C1 Hf2 N1 (space group Pmmm) was studied in r²SCAN, where its volume equals 11.9 Å^3/atom.